Computed values

Within LAK on r2SCAN geometries, a Ga atom (with a share of the trapped electrons; neighbours O at 1.89, 1.89 and 1.91 Å; nearest metal In at 2.73 Å; 1.66 Å from the defect) at an O vacancy (charge 0; the missing O was bonded to 2 In and 1 Ga; nearest metals In at 1.5 Å, Ga at 1.7 Å, In at 2.5 Å, Zn at 3.2 Å and In at 3.5 Å) in low-density a-InGaZnO$_4$ model with ρ = 5.53 g·cm⁻³ (remark: such values missed their lab check; a learned potential made the glass) is found to have a quadrupole coupling C_Q of ⁷¹Ga of 21.3 MHz and a field-gradient asymmetry η of 0.55.

HfCl4 adsorbed on a full inhibitor layer of bis(dimethylamino)dimethylsilane (bound by SiMe2(NMe2)2 + H* → SiC4H12N* + C2H7N; 2.1 per nm²), less one molecule per cell, on amorphous SiO2 with 4.1 OH per nm² (1.45 nm² cell) was studied in transition-state theory on r2SCAN+rVV10 (remark: not checked against measurements; one patch of a glass that a learned potential made; the reference layer relaxed to a lower form; the slab has a lower form; with estimated vibrations), where its Arrhenius activation energy of molecular desorption (250 °C) equals 1.17 eV, its log10 of the prefactor of molecular desorption in s⁻¹ (250 °C) equals 18.0, its log10 of the rate constant of molecular desorption in s⁻¹ (150 °C) equals 4.1, its log10 of the rate constant of molecular desorption in s⁻¹ (250 °C) equals 6.8 and its log10 of the rate constant of molecular desorption in s⁻¹ (350 °C) equals 8.5.